compound & space group & case & theory & remark & total energy minus that of the P3m1 configuration in which 22% of pairs are unlike [meV per atom] \\
\hline
ordered Al$_{1.5}$In$_{0.5}$NAs & P3m1 & ordering with P3m1 symmetry, 6% of pairs unlike & CHGNet 0.3.0 (machine-learned potential) & doubtful: it relaxed to a cell whose proportions differ from the given one's by over 8% & -25.52 \\
W2SSe2Te & P3m1 & P3m1 order with 17% unlike pairs & HSEsol & doubtful: it includes the strain energy of another functional's geometry & -1.982 \\